DFT results

- Ag<sub>2</sub>CdSiSe<sub>4</sub> (#121), substitutional Hg on the Ag site, 1 of 8 replaced: r2SCAN meta-GGA lattice constant a 5.866 Å, lattice constant c 12.17 Å, mean distance from the doped site to its 4 nearest neighbours 2.765 Å, change in volume per atom 1.824 %
- KNa<sub>4</sub>CuO<sub>2</sub>Se (#123): r2SCAN meta-GGA lattice constant a 4.615 Å, lattice constant c 8.738 Å